Simulation summary

Q: What does AM05 give for VNi2 (space group Cmcm)?
A: The net magnetization is 0.15 μB per atom.

Task: estimate the BEEF-vdW result for Fe2CoSn (space group F-43m).
Answer: net magnetization 1.41 μB per atom

Task: estimate the DFT-r2SCAN result for NdTeSe2O (space group P4/nmm).
Answer: net magnetization 0.61 μB per atom

Q: What does WC give for PdNi2Al (space group P4/mmm) (at 2.5 GPa)?
A: The net magnetization is 0.16 μB per atom.

Task: estimate the BLYP result for Ni2CuIn (space group P4/mmm) (on the lattice of Pd2CuIn).
Answer: net magnetization 0.00 μB per atom

Task: estimate the DFT-PBEsol result for CrAl (space group Cmcm).
Answer: net magnetization 0.31 μB per atom

Task: estimate the DFT-r2SCAN result for MgMnNi4Au2N2 (space group I4/mmm) (-3% biaxial strain in the (100) plane) (remark: not the ground state).
Answer: net magnetization 0.38 μB per atom

Q: What does DFT-PBEsol give for Hf5FeS6 (space group P-31m) (remark: not the ground state)?
A: The net magnetization is 0.30 μB per atom.

Task: estimate the PBEsol+SOC result for FeAlH6 (space group R-3).
Answer: net magnetization 0.12 μB per atom

Q: What does SOGGA11 give for Fe6Co2NiSi3 (space group Imm2)?
A: The net magnetization is 1.26 μB per atom.

Q: What does DFT-r2SCAN give for Mn4Al3GaGe4 (space group I4mm)?
A: The net magnetization is 0.79 μB per atom.

Q: What does DFT (LDA) give for antiperovskite Mn4N (space group Pm-3m) (+1.5% uniaxial strain along [001], other dimensions held)?
A: The net magnetization is 2.24 μB per atom.
When unstrained Mn4N (Pm-3m) is measured, the saturation moment per atom is 0.24 μB (0 K, magnetization).

Task: estimate the DFT-r2SCAN result for Ni3Co (space group Pm-3m) (at the lattice parameters of Ni3Sn).
Answer: net magnetization 1.09 μB per atom
In the lab, unstrained Co0.25Ni0.75 (alloy, Fm-3m) shows a saturation moment per atom of 0.89 μB.

Task: estimate the SCAN result for FeNiSi2 (space group P4/mmm).
Answer: net magnetization 0.36 μB per atom

Q: What does PBEsol+U give for NiPtF6 (space group R-3) (under biaxial strain of -1.5% in the (10-10) plane)?
A: The net magnetization is 0.25 μB per atom.
Experimentally, unstrained NiPtF6 (LiSbF6 type, R-3) has a saturation moment per atom of 0.136 μB (4.2 K, magnetization vs 1/H).

Q: What does DFT (LDA) give for VZn2 (space group P6/mmm) (at the lattice parameters of VCu2)?
A: The net magnetization is 0.30 μB per atom.

Task: estimate the AM05 result for titanium arsenide (space group P-6m2).
Answer: net magnetization 0.35 μB per atom

Q: What does HSE03 give for CoNi5 (space group P-62m) (at the lattice parameters of CoPd5) (remark: doubtful: the run may have ended in a false, metastable or unconverged electronic or spin state)?
A: The net magnetization is 1.19 μB per atom.

Q: What does PBEsol+SOC give for cerium oxyselenide (space group P-3m1) (at the lattice parameters of Ce2O2S)?
A: The net magnetization is 0.36 μB per atom.

Q: What does DFT-HSE06 give for full-Heusler VRu2Si (remark: not the ground state)?
A: The net magnetization is 0.25 μB per atom.

Q: What does v2-sregTM give for BaMn2SbAs (space group I4mm) (remark: not the ground state)?
A: The net magnetization is 0.88 μB per atom.

Task: estimate the MS0 result for LaNiO3 (space group R-3c).
Answer: net magnetization 0.20 μB per atom

Q: What does optB88-vdW give for BaSr2NiO4 (space group C2/c) (P = 2.5 GPa)?
A: The net magnetization is 0.25 μB per atom.

Task: estimate the TASK result for SrVP2O8 (space group C2/m).
Answer: net magnetization 0.08 μB per atom

Q: What does LDA+U+SOC give for CsLiMnTe2 (space group I-4m2) (+1.6% biaxial strain in (001), no Poisson relaxation) (remark: not the ground state)?
A: The net magnetization is 1.00 μB per atom.

Task: estimate the DFT (LDA) result for CrMn2Ni (space group P4/mmm) ([100] axis strained uniaxially by -0.75%) (remark: doubtful).
Answer: net magnetization 1.14 μB per atom

Task: estimate the DFT-HSE06 result for V4SiS8 (space group F-43m).
Answer: net magnetization 0.31 μB per atom

Q: What does HSEsol give for LiLa2RuO6 (space group C2/m) (remark: not the ground state)?
A: The net magnetization is 0.30 μB per atom.

Q: What does MGGAC give for Fr2MnI5Cl (space group I4mm)?
A: The net magnetization is 0.33 μB per atom.

Task: estimate the SCAN+rVV10 result for CsRbK2CuAs2 (space group R3m).
Answer: net magnetization 0.14 μB per atom

Q: What does DFT-HSE06 give for iron(III) tantalate (space group I-4m2) (under biaxial strain of -3.6% in the (001) plane)?
A: The net magnetization is 0.00 μB per atom.

Task: estimate the PBEsol+SOC result for Ni6AgSb (space group P-6m2) (at the lattice parameters of Ni6InSb).
Answer: net magnetization 0.12 μB per atom